First-principles data

crystal; symmetry; case; theory; remark; result
HfO2:(Al,Nb) in the polar Pca2₁ phase, on 6.25% and 6.25% of cation sites respectively; -; uniform switching through the tetragonal structure, (001) film, ε_biax = -2%, one quasirandom Hf28Al2Nb2O64 cell; r²SCAN; "the same calculation in r2SCAN+rVV10 missed its lab check; the tetragonal structure is distorted; real films switch at far lower fields"; "intrinsic coercive field from the maximum slope of the switching path, forward 15.4 MV/cm; intrinsic coercive field from the maximum slope of the switching path, backward 19.4 MV/cm"
Br-modified Al(111) (10.9 Br nm⁻² added to the bare surface); -; recoil ejection of AlBr2 from the surface, 1.834 eV recoil of AlBr2 as a whole along the outward surface normal, 2 Al-Br bonds to the surface, Al 2.06 Å below the highest atom, 0.83 nm² cell, 0 K, single trajectory, departing fragment = kicked atoms plus any ligands still attached, minus any atoms that broke away; r²SCAN molecular dynamics; may be off, as the trajectory didn't conserve energy well; "height of the departing fragment above its starting position at 1441.51 fs 3.51 angstrom; height of the departing fragment above its starting position at 1558.38 fs 4.01 angstrom"
first activated complex formed when an aqueous H2F3⁻ ion breaks the silicon–nitrogen bond of the SiCN model compound Si(CH3)2(NH2)-NHSiH3; -; "3 further explicit waters, etchant at 1 mol/L, associative path; at this point: Si-F forms and H transfer"; B3LYP-D4/C-PCM; -; "length of the Si–N bond to the leaving group 1.719 angstrom; imaginary frequency magnitude 63 cm^-1; r(Si–F, forming) 2.546 angstrom; entering group–reaction centre–leaving group angle 78 °"
rutile SnO2; -; Zn on the Sn site (Zn_Sn), charge +1, spin 3/2, about Cs symmetry, nucleus: Sn with 6 O at 2.03 to 2.07 Å, 4.71 Å from the atom with the most spin, mean of 2 alike; PBEsol on HSE06 geometries; "a lower, rearranged state exists; not a gapped ground state in this method; the isotropic part lacks core polarization"; "¹¹⁹Sn isotropic hyperfine parameter 18.1 MHz; anisotropic ¹¹⁹Sn hyperfine coupling constant b (A∥ = a + 2b) -0.04 MHz"
bare Mo(110); -; band of the antisymmetric deformation of CH3 bonded to O (2 modes per cell) at the reacting site before the step OMe* → O* + CH3* (earlier: OMe is adsorbed alone), 1.1 nm² cell; rev-vdW-DF2; not checked against measurements; IR intensity per cell from the dynamic dipole normal to the surface 0.0 km/mol
amorphous SiOₓ with x = 1.5 (modelled as Si44O66); -; reaction Si-Si + H2 → Si-H + H-Si of one molecule with one Si-Si bond, at one 2.34 Å bond picked as typical, with the attacked Si bonded to 2 O and 2 Si, and the leaving Si to 4 Si at angles of 96°, 97° and 104° to the bond, in the product; r²SCAN+rVV10; the glass is a bond-switching model; "distance of the leaving Si from the Si under attack 3.34 angstrom; distance of the molecule's attacking hydrogen atom from the attacked silicon atom 1.47 angstrom; H–H separation between the attacking and transferring atoms of the molecule 3.73 angstrom; r(leaving Si···transferred H) 1.51 angstrom"
H3PO4-assisted hydrolysis of the Si–O bond in SiF3-OGa(OH)2(H2O) (gallium silicate cluster model) in aqueous solution; -; 1 M etchant, 3 more waters treated explicitly, associative channel; r²SCAN-D4/SMD//B3LYP-D4; "this method missed its lab check; the vibrations don't confirm a saddle; the metal has fewer neighbors than in many solids, so may react far more easily than its film; the metal may hold too few waters; forms with a further bridge, which can be much lower, were left out"; "maximum Gibbs energy rise from the reactants or any on- or off-path minimum to a later transition state at 25 °C 35.7 kJ mol⁻¹; log₁₀(k_TST/s⁻¹) per bond (25 °C, [etchant] = 1 M) 6.5"
HfO2:(Sc,W) in the polar Pca2₁ phase, on 6.25% and 3.12% of cation sites respectively; -; stress-free, single Hf29Sc2WO64 special quasirandom structure, lowest-barrier path found without constraints for polarization reversal in 32 formula units; HSE06 on r²SCAN+rVV10 geometries; -; computed band gap (at the transition state) 4.11 eV
β-Si3N4(0001) with 6.0 NH2 and 6.0 NH per nm²; -; reaction N-H* + In(NMe2)3 → N-In(NMe2)2* + HNMe2 (first ligand exchange), 1.50 nm² cell; r²SCAN+rVV10; not checked against measurements; "energy of adsorption of the unreacted species (exothermic taken as negative) -1.47 eV; energy of reaction ΔEr (reactants and products both separated) -1.23 eV; E(separated products) − E(separated reactants) at the best site found -1.54 eV; reaction energy ΔEr before product desorption, referenced to the separated reactants -1.80 eV; ΔE for desorption of the volatile product 0.57 eV"
1-dimethylamino-2-propoxide ligand loss from Al(C2H5)2(dmap)* on Al-terminated NiAl(100), leaving Al(C2H5)2* and dmap* on the surface; -; dmap: 1-dimethylamino-2-propoxide; harmonic transition-state theory on RPBE//rev-vdW-DF2; -; "log10 of the forward rate constant in s⁻¹ at 200 °C 10.6; log10 of the forward rate constant in s⁻¹ at 300 °C 11.1; log10 of the forward rate constant in s⁻¹ at 400 °C 11.4; common logarithm of the rate constant of the back reaction in s⁻¹ per site, at 300 °C and unit coverages 4.8; log10 of the reactive sticking coefficient at 300 °C -5.2"
product complex (PC) for the ligand exchange IrH3F3(g) + AlH3(g) → IrH4F2(g) + AlH2F(g); -; total spin 3/2; ωB97X-D3(BJ); "a species has a lower, rearranged form; a species is a high-lying quartet, not what would really form"; entropy minus the summed entropies of the isolated reactants, all at 1 bar and 298 K -118.9 J/(mol K)
one Br atom on a suspended h-BN monolayer with a N-centred tetravacancy (the N and its three nearest neighbours removed); -; -; rev-vdW-DF2 on r²SCAN+rVV10 geometries; "barely checked against measurements; bonds of the sheet break open"; "deepest-site energy referenced to half the gas-phase Br2 energy, negative if favorable -0.99 eV; energy relative to an adatom on the pristine sheet, at its deepest site -1.64 eV"
bulk AlAs (F-43m) in which Ge substitutes for 6.25% of the Al (N_Ge = 1.4×10²¹ cm⁻³); -; without spin-orbit coupling, periodic arrangement of neutral dopant atoms, undoped bulk r2SCAN cell dimensions; LAK on r²SCAN geometries; "not checked against measurements; other states lie between the host-like edges"; computed dopant-induced band-gap change ΔEg between host-derived band edges -0.020 eV
CH2CCH2* on Si-terminated NiSi2(111) precovered by CH3* at 5.2 nm⁻²; -; supercell area of 1.15 nm²; RPBE//rev-vdW-DF2; the same calculation in rev-vdW-DF2 missed its lab check on clean surfaces; "chemisorption or physisorption energy (negative if bound) -0.38 eV; ΔΔE_ads vs. clean surface (positive = weaker binding) 0.79 eV"
hexagonal BN; -; Si–H defect pair (Si_B–H_i), at the measured lattice, charge +1, spin 1/2, about Cs symmetry, nucleus: N with 1 H at 1.03 Å, 2 B at 1.52 Å and 1 Si at 1.80 Å, 1.8 Å from the atom with the most spin; DD-PBE0 on HSE06 geometries; this charge is never the stable one; "isotropic part of the nitrogen-14 hyperfine tensor 37.2 MHz; nitrogen-14 anisotropic hyperfine parameter (A∥ − a)/2 3.11 MHz; e²Qq/h (¹⁴N) 1.74 MHz; Voronoi atomic spin population ρ 0.061 electrons"
HfO2; Pca2_1; Zr–vacancy defect pair (Zr_Hf–v_O), charge +1, spin 1/2, on the O site with 3 Hf at a mean 2.10 Å, about C1 symmetry, nucleus: O with 3 Hf at 2.13 to 2.27 Å and 1 Zr at 2.16 Å, 2.16 Å from the atom with the most spin; HSE06; the electron may be partly the host's own; "¹⁷O isotropic hyperfine coupling constant -13.5 MHz; ¹⁷O anisotropic hfi parameter (A∥ − a)/2 -2.12 MHz; nuclear quadrupole coupling constant of ¹⁷O -1.21 MHz; EFG asymmetry parameter η 0.70; Voronoi atomic spin population ρ 0.014 electrons; s-projected spin magnetization within the atom's PAW sphere 0.002 electrons"